LDA gives W2MoCo3 (Pmm2) (at 3 gigapascals) a density of states within about 0.2 eV of the Fermi level of 1.136 states/eV per atom. r²SCAN gives TiTa4Fe5 (P4/mmm) (-1.2% biaxial strain in the (001) plane) a density of states within about 0.2 eV of the Fermi level of 0.587 states/eV per atom, a spin polarisation near the Fermi level of 64.13 % and a largest spin moment on one atom of 1.467 μB. PBEsol gives TaZrW2C3 (R3m) a density of states within about 0.2 eV of the Fermi level of 0.426 states/eV per atom. r²SCAN predicts that ordered Sn0.6Si0.4 (R-3m) (-1% (0001) biaxial strain) has a density of states within about 0.2 eV of the Fermi level of 0.042 states/eV per atom, an energy relative to the unstrained cell of 2.461 meV/atom and a mean in-plane stress, positive in tension of -1.349 GPa.